Calculated properties

Compound  System  Functional  Remark  Result
reaction Ti(cyclo[CCHCHCHCH])(CH3)2(Cp)* → Ti(CH3)2(Cp)* + cyclo[CCHCHCHCH]* on Si-terminated C54-TiSi2(111)  -  harmonic transition-state theory on RPBE//rev-vdW-DF2  the path may rise further; only an estimate, as no saddle converged  log10 of the forward rate constant in s⁻¹ at 200 °C 1.8; log10 of the forward rate constant in s⁻¹ at 300 °C 3.7; log10 of the forward rate constant in s⁻¹ at 400 °C 5.1
bare Co(0001)  ordered monolayer of the sulfonic acid C12H26O3S (R-SO3H → RSO3* + ½ H2, R = dodecyl), 3.17 molecules per nm², 1 per cell  r2SCAN+rVV10 on rev-vdW-DF2 geometries  not checked against measurements  ΔE_rxn per molecule (vs uncoated surface + gas, negative if favourable) -2.22 eV; work function Φ of the uncoated substrate 5.11 eV
CHCOH/Ru(0001) adsorption system  -  RPBE//rev-vdW-DF2  the same calculation in rev-vdW-DF2 missed its lab check on binding energies  harmonic free energy of adsorption at 10 Pa and 200 °C -1.41 eV; harmonic free energy of adsorption at 10 Pa and 300 °C -1.13 eV; harmonic free energy of adsorption at 10 Pa and 400 °C -0.86 eV
monoclinic (P21/c) Hf0.5Zr0.5O2 with Ti on 6.25% of the cation sites  clamped to the polar phase's (001) plane at -2% biaxial strain, in its own lowest orientation, one quasi-random Hf15Zr15Ti2O64 cell  DFT-LDA  not checked against measurements  tr(ε^S)/3 (static, relative) 18.6; out-of-plane static dielectric constant (constant strain, long axis parallel to the film normal, twofold axis perpendicular to it) 15.5; ε∞ (mean) 5.32; smallest principal component of the clamped static dielectric tensor 15.2; median principal value of the static relative permittivity tensor, constant strain 19.7; highest principal static k value at fixed strain 21.0